[LDA] Al in Im-3m: TDDFT absorption depth at 30.4 nm = 378.3 nm, TDDFT absorption depth at 58.4 nm = 442.0 nm, reflectance at a wavelength of 30.4 nm from time-dependent density functional theory = 0.14 %, reflectance at a wavelength of 58.4 nm from time-dependent density functional theory = 3.4 %
[LDA] cubic Mn1 Si1 Tc2 in #225: TDDFT absorption depth at 30.4 nm = 14.9 nm, TDDFT absorption depth at 58.4 nm = 6.9 nm, reflectance at a wavelength of 30.4 nm from time-dependent density functional theory = 0.67 %, reflectance at a wavelength of 58.4 nm from time-dependent density functional theory = 21.6 %
[r2SCAN] cubic Be2 Ir1 Pt1 in #225: TDDFT absorption depth at 30.4 nm = 21.4 nm, TDDFT absorption depth at 58.4 nm = 5.5 nm, reflectance at a wavelength of 30.4 nm from time-dependent density functional theory = 1.38 %, reflectance at a wavelength of 58.4 nm from time-dependent density functional theory = 29.2 %
[LDA] trigonal Li4 P2 S6 in #162: TDDFT absorption depth at 30.4 nm = 368.9 nm, TDDFT absorption depth at 58.4 nm = 19.9 nm, reflectance at a wavelength of 30.4 nm from time-dependent density functional theory = 0.21 %, reflectance at a wavelength of 58.4 nm from time-dependent density functional theory = 9.1 %, ratio of the absorption depth at 30.4 nm to that at 58.4 nm = 18.5
[LDA] Rb2KAlCl6 in Fm-3m: TDDFT absorption depth at 30.4 nm = 83.1 nm, TDDFT absorption depth at 58.4 nm = 9.7 nm, reflectance at a wavelength of 30.4 nm from time-dependent density functional theory = 0.49 %, reflectance at a wavelength of 58.4 nm from time-dependent density functional theory = 8.8 %, ratio of the absorption depth at 30.4 nm to that at 58.4 nm = 8.6
[LDA] LuNi2B2C in I4/mmm: TDDFT absorption depth at 30.4 nm = 10.6 nm, TDDFT absorption depth at 58.4 nm = 10.6 nm, reflectance at a wavelength of 30.4 nm from time-dependent density functional theory = 2.45 %, reflectance at a wavelength of 58.4 nm from time-dependent density functional theory = 11.3 %
[LDA] Li4BrCl3 in Pm-3m: TDDFT absorption depth at 30.4 nm = 308.4 nm, TDDFT absorption depth at 58.4 nm = 11.2 nm, reflectance at a wavelength of 30.4 nm from time-dependent density functional theory = 0.26 %, reflectance at a wavelength of 58.4 nm from time-dependent density functional theory = 10.9 %, ratio of the absorption depth at 30.4 nm to that at 58.4 nm = 27.4
[LDA] tetragonal I2 Li1 in #136: TDDFT absorption depth at 30.4 nm = 539.0 nm, TDDFT absorption depth at 58.4 nm = 26.1 nm, reflectance at a wavelength of 30.4 nm from time-dependent density functional theory = 0.03 %, reflectance at a wavelength of 58.4 nm from time-dependent density functional theory = 3.4 %, ratio of the absorption depth at 30.4 nm to that at 58.4 nm = 20.6
[LDA] cubic Al1 Cl6 Cs2 Li1 in #225: TDDFT absorption depth at 30.4 nm = 170.1 nm, TDDFT absorption depth at 58.4 nm = 9.5 nm, reflectance at a wavelength of 30.4 nm from time-dependent density functional theory = 0.43 %, reflectance at a wavelength of 58.4 nm from time-dependent density functional theory = 14.8 %, ratio of the absorption depth at 30.4 nm to that at 58.4 nm = 18.0
[LDA] tetragonal B2 C1 Ir2 U1 in #139: TDDFT absorption depth at 30.4 nm = 16.1 nm, TDDFT absorption depth at 58.4 nm = 5.9 nm, reflectance at a wavelength of 30.4 nm from time-dependent density functional theory = 2.32 %, reflectance at a wavelength of 58.4 nm from time-dependent density functional theory = 19.5 %
[LDA] tetragonal Be1 Br4 Ra1 in #88: TDDFT absorption depth at 30.4 nm = 105.4 nm, TDDFT absorption depth at 58.4 nm = 12.1 nm, reflectance at a wavelength of 30.4 nm from time-dependent density functional theory = 0.35 %, reflectance at a wavelength of 58.4 nm from time-dependent density functional theory = 8.9 %, ratio of the absorption depth at 30.4 nm to that at 58.4 nm = 8.7
[LDA] tetragonal Li3 P1 S4 in #121: TDDFT absorption depth at 30.4 nm = 422.8 nm, TDDFT absorption depth at 58.4 nm = 23.0 nm, reflectance at a wavelength of 30.4 nm from time-dependent density functional theory = 0.15 %, reflectance at a wavelength of 58.4 nm from time-dependent density functional theory = 7.1 %, ratio of the absorption depth at 30.4 nm to that at 58.4 nm = 18.4
[LDA] rhombohedral Ba1 Cl6 Os1 in #166: TDDFT absorption depth at 30.4 nm = 95.5 nm, TDDFT absorption depth at 58.4 nm = 7.3 nm, reflectance at a wavelength of 30.4 nm from time-dependent density functional theory = 0.53 %, reflectance at a wavelength of 58.4 nm from time-dependent density functional theory = 17.8 %, ratio of the absorption depth at 30.4 nm to that at 58.4 nm = 13.0
[LDA] monoclinic Cl5 K1 S1 in #5: TDDFT absorption depth at 30.4 nm = 137.1 nm, TDDFT absorption depth at 58.4 nm = 10.1 nm, reflectance at a wavelength of 30.4 nm from time-dependent density functional theory = 0.44 %, reflectance at a wavelength of 58.4 nm from time-dependent density functional theory = 7.6 %, ratio of the absorption depth at 30.4 nm to that at 58.4 nm = 13.5
[LDA] rhombohedral Al1 Li1 S2 in #166: TDDFT absorption depth at 30.4 nm = 399.0 nm, TDDFT absorption depth at 58.4 nm = 18.7 nm, reflectance at a wavelength of 30.4 nm from time-dependent density functional theory = 0.25 %, reflectance at a wavelength of 58.4 nm from time-dependent density functional theory = 12.4 %, ratio of the absorption depth at 30.4 nm to that at 58.4 nm = 21.3
[LDA] LiHCl2 in Pmn21: TDDFT absorption depth at 30.4 nm = 346.2 nm, TDDFT absorption depth at 58.4 nm = 12.0 nm, reflectance at a wavelength of 30.4 nm from time-dependent density functional theory = 0.28 %, reflectance at a wavelength of 58.4 nm from time-dependent density functional theory = 8.8 %, ratio of the absorption depth at 30.4 nm to that at 58.4 nm = 29.0
[LDA] tetragonal Ir2 Si2 Th1 in #129: TDDFT absorption depth at 30.4 nm = 22.6 nm, TDDFT absorption depth at 58.4 nm = 9.6 nm, reflectance at a wavelength of 30.4 nm from time-dependent density functional theory = 1.36 %, reflectance at a wavelength of 58.4 nm from time-dependent density functional theory = 11.4 %
[r2SCAN] cubic Al1 Re1 Ru1 W1 in #216: TDDFT absorption depth at 30.4 nm = 26.3 nm, TDDFT absorption depth at 58.4 nm = 6.6 nm, reflectance at a wavelength of 30.4 nm from time-dependent density functional theory = 0.26 %, reflectance at a wavelength of 58.4 nm from time-dependent density functional theory = 25.9 %
[LDA] rhombohedral Cl3 Li1 Mg1 in #148: TDDFT absorption depth at 30.4 nm = 341.9 nm, TDDFT absorption depth at 58.4 nm = 12.4 nm, reflectance at a wavelength of 30.4 nm from time-dependent density functional theory = 0.26 %, reflectance at a wavelength of 58.4 nm from time-dependent density functional theory = 8.8 %, ratio of the absorption depth at 30.4 nm to that at 58.4 nm = 27.6
[r2SCAN] L10 MnIr in #123: TDDFT absorption depth at 30.4 nm = 17.6 nm, TDDFT absorption depth at 58.4 nm = 4.4 nm, reflectance at a wavelength of 30.4 nm from time-dependent density functional theory = 1.19 %, reflectance at a wavelength of 58.4 nm from time-dependent density functional theory = 27.6 %
[LDA] hexagonal As1 C1 V2 in #194: TDDFT absorption depth at 30.4 nm = 17.9 nm, TDDFT absorption depth at 58.4 nm = 9.7 nm, reflectance at a wavelength of 30.4 nm from time-dependent density functional theory = 0.49 %, reflectance at a wavelength of 58.4 nm from time-dependent density functional theory = 28.7 %
[LDA] Li2BaSiS4 in I-42m: TDDFT absorption depth at 30.4 nm = 158.1 nm, TDDFT absorption depth at 58.4 nm = 13.9 nm, reflectance at a wavelength of 30.4 nm from time-dependent density functional theory = 0.27 %, reflectance at a wavelength of 58.4 nm from time-dependent density functional theory = 8.5 %, ratio of the absorption depth at 30.4 nm to that at 58.4 nm = 11.4
[LDA] RaSCl6 in R-3m: TDDFT absorption depth at 30.4 nm = 191.6 nm, TDDFT absorption depth at 58.4 nm = 8.1 nm, reflectance at a wavelength of 30.4 nm from time-dependent density functional theory = 0.41 %, reflectance at a wavelength of 58.4 nm from time-dependent density functional theory = 15.9 %, ratio of the absorption depth at 30.4 nm to that at 58.4 nm = 23.8
[LDA] tetragonal Cr1 W4 in #87: TDDFT absorption depth at 30.4 nm = 13.9 nm, TDDFT absorption depth at 58.4 nm = 5.5 nm, reflectance at a wavelength of 30.4 nm from time-dependent density functional theory = 0.85 %, reflectance at a wavelength of 58.4 nm from time-dependent density functional theory = 43.9 %
[LDA] trigonal H1 Tc2 in #162: TDDFT absorption depth at 30.4 nm = 13.9 nm, TDDFT absorption depth at 58.4 nm = 4.5 nm, reflectance at a wavelength of 30.4 nm from time-dependent density functional theory = 0.81 %, reflectance at a wavelength of 58.4 nm from time-dependent density functional theory = 34.7 %
[LDA] cubic Al1 Cl6 Li1 Rb2 in #225: TDDFT absorption depth at 30.4 nm = 96.6 nm, TDDFT absorption depth at 58.4 nm = 8.4 nm, reflectance at a wavelength of 30.4 nm from time-dependent density functional theory = 0.52 %, reflectance at a wavelength of 58.4 nm from time-dependent density functional theory = 12.4 %, ratio of the absorption depth at 30.4 nm to that at 58.4 nm = 11.6
[LDA] RbGdCl4 in P2/c: TDDFT absorption depth at 30.4 nm = 55.3 nm, TDDFT absorption depth at 58.4 nm = 11.8 nm, reflectance at a wavelength of 30.4 nm from time-dependent density functional theory = 0.44 %, reflectance at a wavelength of 58.4 nm from time-dependent density functional theory = 6.0 %, ratio of the absorption depth at 30.4 nm to that at 58.4 nm = 4.7
[LDA] cubic Cl6 Ge1 Rb2 in #225: TDDFT absorption depth at 30.4 nm = 83.7 nm, TDDFT absorption depth at 58.4 nm = 8.3 nm, reflectance at a wavelength of 30.4 nm from time-dependent density functional theory = 0.51 %, reflectance at a wavelength of 58.4 nm from time-dependent density functional theory = 13.7 %, ratio of the absorption depth at 30.4 nm to that at 58.4 nm = 10.1
[LDA] trigonal Cl1 Eu2 H3 in #164: TDDFT absorption depth at 30.4 nm = 24.8 nm, TDDFT absorption depth at 58.4 nm = 13.5 nm, reflectance at a wavelength of 30.4 nm from time-dependent density functional theory = 0.88 %, reflectance at a wavelength of 58.4 nm from time-dependent density functional theory = 2.8 %, ratio of the absorption depth at 30.4 nm to that at 58.4 nm = 1.8
[LDA] trigonal Os5 Re4 Zr3 in #156: TDDFT absorption depth at 30.4 nm = 15.6 nm, TDDFT absorption depth at 58.4 nm = 5.7 nm, reflectance at a wavelength of 30.4 nm from time-dependent density functional theory = 1.3 %, reflectance at a wavelength of 58.4 nm from time-dependent density functional theory = 29.6 %
[LDA] hexagonal B2 Ir1 Os1 in #187: TDDFT absorption depth at 30.4 nm = 18.4 nm, TDDFT absorption depth at 58.4 nm = 4.4 nm, reflectance at a wavelength of 30.4 nm from time-dependent density functional theory = 2.08 %, reflectance at a wavelength of 58.4 nm from time-dependent density functional theory = 42.1 %
[LDA] tetragonal Os4 Ta1 in #87: TDDFT absorption depth at 30.4 nm = 11.6 nm, TDDFT absorption depth at 58.4 nm = 3.9 nm, reflectance at a wavelength of 30.4 nm from time-dependent density functional theory = 1.75 %, reflectance at a wavelength of 58.4 nm from time-dependent density functional theory = 42.5 %